Formula	Symmetry	Case	Functional	Result
Ti2Ir	I4/mmm	-	rev-vdW-DF2	mean density of states in a window of roughly ±0.2 eV centred on E_F 0.430 states/eV per atom; mean Fermi velocity ⟨v_F⟩ 4.478 10⁵ m/s; Voigt–Reuss–Hill shear modulus 100.3 GPa; E_VRH 255.8 GPa; elastic tensor component C11 312.6 GPa; elastic tensor component C12 130.4 GPa
SrO4Br2	Ccce	-	HSE06+D3	volume 17.9 Å³ per atom
BaNiO2	Cmcm	+2.4% shear strain between [001] and [010]	revTPSS	calculated minimum direct energy gap 0.724 eV
ordered ZnSe0.25Te0.75	P-4m2	-	PET-MAD-S 1.6 (machine-learned potential)	volume 27.0 Å³ per atom
Ga2NAs	P3m1	biaxially strained by +0.5% in the (0001) plane	PET-MAD-S 1.6 (machine-learned potential)	volume 16.8 Å³ per atom
TiGaO3	R-3	-	PBEsol+DMFT	largest screened d-shell local moment in the paramagnetic phase 0.612 μB; largest equal-time local magnetic moment of any d shell 1.348 μB; ratio of the quasiparticle effective mass to the band mass 2.228
Zn2Hg4Se3S3	P1	-	HSE	calculated minimum direct energy gap 0.870 eV; direction-averaged hole mass m_h (harmonic mean) 0.198 m0
magnesium tin nitride	I41/amd	-	PET-OMat-S (machine-learned potential)	Voigt–Reuss–Hill shear modulus 111.5 GPa; E_VRH 266.5 GPa; elastic tensor component C11 257.8 GPa; elastic tensor component C12 91.73 GPa; elastic tensor component C13 98.71 GPa; elastic tensor component C33 219.5 GPa